DFT results

According to mBJ, Zn2MgS3 in P3m1, #156 has a calculated minimum direct band gap of 4.077 eV.
At the DFT-r2SCAN level, CsCl-type CdSc shows a theoretical density of 5.983 g cm⁻³, a mean nearest-neighbor separation of 3.050 Å, a unit-cell parameter a of 3.522 Å and an average distance from the Sc site to its 8 nearest neighbors of 3.050 Å. As measured, it has a = 3.513 Å (CsCl type, 298 K).
At the r²SCAN+D3(BJ)-ATM level, a 2D slab of NbNaCl6 (biaxially strained in plane by +1.5%) shows a calculated minimum direct band gap of 2.638 eV.
At the PET-OMat-S+D3(BJ) (machine-learned potential) level, ReCaH9 in P6_3/mmc, #194 shows a ΔEf of -0.28 eV per atom.
At the DFT (LDA) level, GeBi2Sb2Te7 in P3m1 (+0.5% biaxial strain in the (0001) plane) (remark: doubtful: the gap is so narrow that the bands may be inverted) shows a directional harmonic mean hole mass ⟨1/mh*⟩⁻¹ of 0.047 m0.
According to MACE-MPA-0 (machine-learned potential), InNdBa2 in Fm-3m, #225 (remark: without LO-TO splitting) has a highest-frequency Γ mode without LO–TO splitting of 69 cm^-1.
At the rigid-ion Morse (force field) level, SnZn4SiO8 in I-4, #82 shows a second-order elastic constant C44 of 48.90 GPa, a νH of 0.375, a vL (polycrystal) of 5.668 km s⁻¹, a shear sound speed (polycrystalline) of 2.537 km s⁻¹ and a Debye temperature ΘD from the average sound velocity of 368.3 K.
According to DFT-PBEsol, a 2D slab of GaInSe2 has an average in-plane Young's modulus of the sheet of 58.60 N/m.